Calculated properties

orthorhombic AlGa2La2N5 [No. 62] (no spin) was studied in r2SCAN, where its density equals 5.96 g/cm³ and its cohesive energy equals 5.23 eV/atom.
Within r2SCAN+rVV10, CrHfTiO7 [Pbcm] is found to have an energy of formation of -2.8 eV/atom.
tetragonal VIr2O6 [No. 136] was studied in HSE06, where its calculated band gap equals 0.2 eV.
orthorhombic V2FeCu2KO9 [No. 63] was studied in r2SCAN+U, where its volume equals 15 Å³/atom.